Simulation summary

revPBE run on tetragonal CsMn2P2 (space group I4/mmm) (remark: doubtful: it includes the strain energy of another functional's geometry) finished: formation energy from the elements = -0.49 eV/atom
PBE+D3(BJ) run on HP3-SiS2 (remark: doubtful: it includes the strain energy of another functional's geometry) finished: formation energy from the elements = -0.74 eV/atom [measured: SiS2 (Ibam): formation enthalpy = -250.6 kJ/mol (298 K)]
GGA-PBEsol run on rhombohedral SnGe4SeTe4 (space group R3m) finished: formation energy from the elements = -0.17 eV/atom
GGA-PBE run on monoclinic Mg2Ti3SnO10 (space group Cm) (remark: doubtful: it includes the strain energy of another functional's geometry) finished: formation energy from the elements = -2.64 eV/atom
PET-OMat-S (machine-learned potential) run on orthorhombic PtRu2GaAl2 (space group Cmmm) finished: formation energy from the elements = -0.71 eV/atom
PET-OMat-S (machine-learned potential) run on monoclinic CaBe2AsP (space group C2/m) finished: formation energy from the elements = -0.68 eV/atom
PBE+D3 run on CdZn2SeTe2 (space group P3m1) (remark: doubtful: it includes the strain energy of another functional's geometry) finished: formation energy from the elements = -0.45 eV/atom
DFT-LDA run on Sb4SeS3Te2 (space group Pm) (remark: doubtful: it includes the strain energy of another functional's geometry) finished: formation energy from the elements = -0.20 eV/atom